We ran a collision-limit estimate on ωB97M(2)//PBE0-D3(BJ) with Lindemann falloff on the gas-phase reaction MoO2 → MoO + O (remark: not checked against measurements) and found that its upper-limit log10 k (k in s⁻¹) at 300 °C with 100 Pa of N$_2$ as bath gas is -48.4. When ruthenium monoaluminide (RuAl) in Pm$\bar{3}$m, no. 221 (in tension along [110], other stresses relaxed) is calculated with r2SCAN (remark: run without spin, though a magnetic state lies lower at the highest stress), the volumetric strain at a tensile strain of 15% is 8.8 %. We ran transition-state theory on PBEsol with r²SCAN+rVV10's prefactor on a single Cu adatom on the Mo(110) surface alloy with 25 at.% Sn in the outermost layer (remark: not checked against measurements; the added element's arrangement is assumed) and found that its hopping rate per path in the easiest direction at 25 °C is 4.8 s⁻¹, its hopping rate per path in the easiest direction at 100 °C is 1100 s⁻¹, its hopping rate per path in the easiest direction at 250 °C is 550000 s⁻¹ and its hopping rate per path in the easiest direction at 400 °C is 1.7e+07 s⁻¹. We ran ωB97M-V/SMD//B3LYP-D4 on the aqueous cleavage of the Ti-N bond of Ti(OH)3-NHTi(OH)3 (a cluster model of the oxidised surface of a nitride of Ti) by HO2⁻ (keeping its O-O bond) (3 further explicit waters, etchant at 1 mol/L, a path on which the metal first binds the new group) (remark: this method missed its lab check; includes the metal's uptake of water; the metal may hold too few waters; forms with a further bridge, which can be much lower, were left out) and found that its G$_{rel}$ of the reactant complex (RC) at 25 °C, with the infinitely separated reactants set to zero is -57.4 kJ/mol, its G(TS1) − G(separated reactants) for Ti–O formation at 25 °C is -34.8 kJ/mol, its Gibbs energy change at 25 °C from the separated reactants to the first intermediate (bond uncleaved, metal bearing a new group other than water) is -51.5 kJ/mol, its Gibbs energy ΔG at 25 °C of transition state 2 (2 hydrogen transfers) referenced to infinitely separated reactants is -30.3 kJ/mol, its Gibbs free energy of the second intermediate (bond intact, new non-water ligand on the metal) relative to the separated reactants at 25 °C is -57.9 kJ/mol and its Gibbs free energy of TS3 (Ti-N bond cleavage) relative to the separated reactants at 25 °C is -57.7 kJ/mol. When F atom transfer from adsorbed SiClF$_2$ to the Si-terminated NiSi$_2$(111) surface, leaving SiClF* is calculated with harmonic transition-state theory on rev-vdW-DF2 (remark: this method missed its lab check on barriers), the log10 of the rate constant of the forward reaction in s⁻¹ at 200 °C is 1.9, the log10 of the rate constant of the forward reaction in s⁻¹ at 300 °C is 3.7, the log10 of the rate constant of the forward reaction in s⁻¹ at 400 °C is 5.0 and the log10 of the reverse rate coefficient in s⁻¹ per surface site at 300 °C, for unit coverages of the reacting species is 5.8. We ran r²SCAN+rVV10 on a free-standing (111) film of 5 cation layers cut from cubic (fluorite, Fm-3m) CeO2 (with 7 H2O taken up on each face per 51 Å² cell) (remark: not checked against measurements) and found that its average bond length of 3-fold coordinated surface O is 2.22 Å, its mean Bader charge of 3-coordinate oxygen at the surface is -1.11 e, its average bond length of 4-fold coordinated surface O is 2.36 Å, its mean Bader charge of 4-coordinate oxygen at the surface is -1.18 e, its average M–OH bond length for surface OH coordinated to 1 cation is 2.37 Å and its mean net Bader charge of OH attached to 1 cation at the surface is -0.67 e. When an In atom (neighbours O at 2.05, 2.08, 2.11, 2.20 and 2.25 Å; nearest metal Zn at 3.01 Å; 4.55 Å from the defect) at an O vacancy (charge +1; the missing O was bonded to 3 In and 1 Ga; nearest metals In at 1.8 Å, Ga at 2.0 Å, In at 2.5 Å, In at 2.6 Å and Zn at 3.2 Å) in amorphous InGaZnO4 of low density (5.53 g/cm³) is calculated with HSE06 on r²SCAN geometries (remark: not checked against measurements; a learned potential made the glass; this method's Ga and In couplings were 30 to 70% too small in two measured radicals; the isotropic part lacks core polarization; this form is never the stable one in HSE06), the a$_{iso}$(¹¹⁵In) is 46.3 MHz, the smallest-magnitude principal value of the ¹¹⁵In hyperfine tensor is 45.0 MHz, the middle eigenvalue of the In-115 hyperfine matrix (ordered by magnitude) is 45.5 MHz and the strongest principal hyperfine coupling to the indium-115 nucleus is 48.4 MHz. When an O atom (bonded to 2 In and 1 Zn; to 1 In, 1 Ga and 2 Zn without the defect; 2.15 Å from the defect) at an O vacancy holding one H (charge +1; as H on metal; the missing O was bonded to 2 In, 1 Ga and 1 Zn; nearest metals In at 1.8 Å, Zn at 2.2 Å, Ga at 2.2 Å, In at 2.5 Å and Zn at 3.4 Å) in amorphous multicomponent oxide with In, Ga and Zn cations in a mole ratio of 1:3:6 is calculated with r2SCAN (remark: not checked against measurements; a learned potential made the glass; includes a lasting rearrangement of the glass; without the cell's charged background, about 0.2 eV higher per unit of positive charge; with the core hole its sign may differ), the O 1s binding energy shift without final-state effects, relative to the O average in the defect-free film is -0.26 eV and the initial-state ΔBE(O 1s) vs. the same atom without the defect is 0.11 eV. We ran HSE06 on r²SCAN+rVV10 geometries on a free-standing (110) slab of tetragonal (P42/nmc) HfO$_2$ with 2 cation layers (indexed on a 3.6 × 3.6 × 5.2 Å cell, with 2 H2O taken up on each face per 26 Å² cell) (remark: this method missed its lab check; sensitive to the arrangement of H; the k-mesh can miss a band edge) and found that its ionization energy from the bulk VBM averaged over both surfaces is 6.49 eV. When tricarbonyl(trimethylenemethane)ruthenium adsorbed on a full inhibitor layer of 3-hexyne (bound by hexyne → C6H9* + ½ H2; 3.4 per nm²) on Co(0001) (clean surface) (1.47 nm² cell, gas at 10 Pa) is calculated with transition-state theory on r²SCAN+rVV10 (remark: not checked against measurements; with estimated vibrations), the log10 θ$_{mol}$,eq (fractional, non-reactive) at 250 °C is -9.5. When Pb_Ru at the (111) intrinsic stacking fault in ruthenium metal (Ru) in Fm$\bar{3}$m, no. 225 (relative to its site in the bulk) is calculated with r²SCAN (VASP) (remark: not checked against measurements; the reference site may not be converged), the site energy ΔE in a hexagonal (ABA) stacking environment, 1.1 Å from the central plane of the planar defect is 1.026 eV, the site energy ΔE in a cubic (ABC) stacking environment, 3.2 Å from the central plane of the planar defect is 0.290 eV, the site energy ΔE in a cubic (ABC) stacking environment, 5.4 Å from the central plane of the planar defect is -0.072 eV and the site energy ΔE in a cubic (ABC) stacking environment, 9.8 Å from the central plane of the planar defect is -0.058 eV. We ran HSE06-D3//r²SCAN+rVV10 on SiHMe3 adsorbed on amorphous SiO2 with 4.1 Si-CH3 per nm² (coverage 0.69 per nm², intact) (remark: not checked against measurements; one small patch, and a learned potential made the glass) and found that its adsorption energy (negative if bound) is -0.58 eV.